DFT results

* LaRhAl11 (P-1, No. 2), neutral vacant Al site (next to 10 Al), 26-atom cell: DFT-PBEsol electronic DOS in a window of about ±0.4 eV centered on the Fermi energy 0.405 states/eV per atom
* ScBN2 (P3m1): WC atomic volume 10.0 Å³ per atom
* Rb2VF2Br4(100) surface (I4/mmm, No. 139), 11.2 Å film: DFT-PBEsol largest on-site spin moment 0.940 Bohr magnetons
* Sr2SnO4 (P4_2/ncm, No. 138), P at the Sn position, 1 in 4: DFT-r2SCAN (remark: doubtful: two programs disagree under PBEsol) substitution energy E_sub 1.59 eV
* Cs2KZrOF5 (I4mm, No. 107), neutral vacant F site (6-fold site), 30-atom cell: DFT-r2SCAN largest on-site spin moment 0.055 Bohr magnetons
* Pt3Ni2Au(110) surface (P4/mmm, No. 123), 3.9 Å film: DFT-r2SCAN work function Φ 5.44 eV
* InAl6Sb7 (R3m), neutral Sb vacancy (site 1 of 7), 42-atom cell: r2SCAN+D3(BJ)-ATM calculated energy separation between the highest filled and lowest empty states 0.000 eV
* Zr3S5Se (P1, No. 1), I at the Se position, 1 in 4: r2SCAN+D3(BJ) calculated width of the largest electronic gap close to E_F 1.194 eV, calculated energy separation between the highest filled and lowest empty states 0.000 eV
* MgCd4S5 (R3m): HSE12s calculated direct band gap 2.453 eV
* Sc3As2Te (P6_3/mmc, No. 194): TM electronic DOS in a window of about ±0.4 eV centered on the Fermi energy 0.296 states/eV per atom
* CaRu2Zn2B (P4/mmm, No. 123): r2SCAN+rVV10 electronic DOS in a window of about ±0.4 eV centered on the Fermi energy 0.593 states/eV per atom
* Ga8P3As2Sb3 (P3m1), Ge substituting for Ga (next to 1 P and 3 Sb), 1 in 24: r2SCAN+rVV10 substitution energy E_sub 1.30 eV
* Ca2PtO4 (Pbam), (100) surface, 11.4 Å film: DFT-PBEsol CBM depth below vacuum 3.69 eV
* CaRhGeSi2(100) surface (I4mm, No. 107), 8.3 Å film: DFT-PBEsol (remark: doubtful) electronic DOS in a window of about ±0.2 eV centered on the Fermi energy 0.501 states/eV per atom
* α-cristobalite GeO2(100) surface, 10.0 Å film: DFT-HSE06 surface energy γ 0.54 J/m^2
* Mg3Zn8Al (Cm, No. 8), neutral Al-on-Zn antisite (site 2 of 4), 36-atom cell, from the pure elements: rev-vdW-DF2 (remark: doubtful: it includes the strain energy of another functional's geometry) defect formation enthalpy ΔH_f 0.28 eV
* WP2 (Cmc2_1, No. 36), C at the P position (5-fold site), 6.25% C: r2SCAN+SOC electronic DOS in a window of about ±0.4 eV centered on the Fermi energy 0.196 states/eV per atom
* Y4AsP2 (P2_1/m, No. 11), neutral P-on-As antisite, 28-atom cell: DFT-r2SCAN average outward relaxation of the first-neighbor shell around the defect -0.040 Å, largest displacement magnitude among host-lattice atoms 0.067 Å
* MgHg2Zn2Se5(100) surface (I-4m2, No. 119), 6.2 Å film: MS-B86bl CBM depth below vacuum 3.94 eV
* In3Ga3N2As4 (Cm): DFT-r2SCAN length of lattice vector a 6.737 Å, lattice constant b 11.71 Å, c-axis lattice parameter 6.705 Å
* Hf2Ge (I4/mcm, No. 140), Bi at the Hf position, 1 in 16: MACE-MPA-0 (machine-learned potential) substitution energy E_sub 2.30 eV
* Pd4Cu3In2 (C2/m, No. 12): DFT-HSE06 (remark: doubtful: it includes the strain energy of another functional's geometry) heat of formation -0.47 eV/atom
* Co3Ag (P-6m2, No. 187): DFT-PBEsol electronic DOS in a window of about ±0.2 eV centered on the Fermi energy 0.985 states/eV per atom, average Fermi velocity 2.792 10⁵ m/s, spin polarization around the Fermi energy -66.12 %, polycrystalline shear modulus in the Voigt-Reuss-Hill approximation 64.29 GPa, isotropic Young's modulus in the Voigt–Reuss–Hill (VRH) scheme 173.4 GPa, c11 302.4 GPa
* TiNb2TaC4 (P4/mmm, No. 123), Mo at the Ta position, 1 in 4: rev-vdW-DF2 electronic DOS in a window of about ±0.4 eV centered on the Fermi energy 0.352 states/eV per atom